compound & system & method & remark & result \\
\hline
reaction Co(tmeda)* → Co(CH3N(CH3)CH2CHN(CH3)CH3)* + H* on Co(0001) & tmeda: tetramethylethylenediamine & RPBE//rev-vdW-DF2 & the barrier may be too low, as DFT didn't follow the whole path & E$_{TS}$ − E$_{IS}$, with the adsorbed reactant as initial state 1.58 eV \\
the reaction Ru(dmbd)(CO)3* → Ru(CO)3* + dmbd* on Ru(0001) precovered with 5.0 O per nm² & 1.59 nm² cell, dmbd: 2,3-dimethylbutadiene & r2SCAN+rVV10//rev-vdW-DF2 & the same calculation in rev-vdW-DF2 missed its lab check on clean surfaces' barriers; the layer rearranges into a higher form than its reference, and a lower one may exist; a lower path may have been missed; only an estimate, as no saddle converged; further bonds break past the saddle & E$_{TS}$ − E$_{IS}$, with the adsorbed reactant as initial state 2.08 eV; transition-state energy relative to the gas-phase reactant -1.42 eV \\
CH$_3$CHCHC(ads) → CH$_2$CHCHC(ads) + H(ads) on the Rh(111) surface & - & RPBE//rev-vdW-DF2 & - & E$_{TS}$ − E$_{IS}$, with the adsorbed reactant as initial state 0.52 eV \\
CCH$_2$CH$_2$CCCH$_2$CHC* → CH$_2$CCCH$_2$CHC* + CH$_2$C* on Ir(211) & - & optB88-vdW//rev-vdW-DF2 & the same calculation in rev-vdW-DF2 missed its lab check & E$_{TS}$ − E$_{IS}$, with the adsorbed reactant as initial state 1.68 eV \\
scission of CH$_3$C(C)CH$_3$* into CH$_3$C(C)CH$_2$* and H* on γ-TiAl(110) terminated by Al & - & rev-vdW-DF2 & this method missed its lab check & E$_{TS}$ − E$_{IS}$, with the adsorbed reactant as initial state 1.14 eV \\
splitting of chemisorbed CHNH$_2$ into adsorbed CHNH and a hydrogen adatom on Al-terminated θ-CuAl$_2$(001) & - & r2SCAN+rVV10//rev-vdW-DF2 & the same calculation in rev-vdW-DF2 missed its lab check & E$_{TS}$ − E$_{IS}$, with the adsorbed reactant as initial state 1.46 eV \\
reaction CH3C(CH2)CH2* → tmm* + H* on Mo/N-terminated β-Mo2N(001) & tmm: trimethylenemethane & optB88-vdW//rev-vdW-DF2 & the same calculation in rev-vdW-DF2 missed its lab check & E$_{TS}$ − E$_{IS}$, with the adsorbed reactant as initial state 0.40 eV \\
*CH$_3$F → *CH$_3$ + *F on the N/Ti-terminated TiN(100) facet & - & r2SCAN+rVV10//rev-vdW-DF2 & the same calculation in rev-vdW-DF2 missed its lab check & E$_{TS}$ − E$_{IS}$, with the adsorbed reactant as initial state 0.62 eV; transition-state energy relative to the gas-phase reactant 0.13 eV \\
*CH$_2$CCHCC → *CHCCHCC + *H on the Al/Rh-terminated RhAl(110) facet & - & rev-vdW-DF2 & this method missed its lab check & E$_{TS}$ − E$_{IS}$, with the adsorbed reactant as initial state 0.59 eV \\
reaction MoHCp2* → MoCp2* + H* on Mo/Si-terminated tetragonal MoSi2(110) & - & RPBE//rev-vdW-DF2 & - & E$_{TS}$ − E$_{IS}$, with the adsorbed reactant as initial state 0.58 eV \\
splitting of Al(C2H5)Cl2* into AlCl2* + C2H5* on the mixed aluminum/iridium-terminated IrAl(110) surface & - & optB88-vdW//rev-vdW-DF2 & the same calculation in rev-vdW-DF2 missed its lab check; an earlier saddle may be higher & E$_{TS}$ − E$_{IS}$, with the adsorbed reactant as initial state 0.22 eV; transition-state energy relative to the gas-phase reactant -1.84 eV \\
decomposition of adsorbed Al(N(CH$_3$)$_2$)Cl to surface-bound Al(N(CH$_3$)$_2$) and an adsorbed chlorine atom on the Al/Sc-terminated (111) surface of Al$_3$Sc & - & RPBE//rev-vdW-DF2 & - & E$_{TS}$ − E$_{IS}$, with the adsorbed reactant as initial state 0.25 eV \\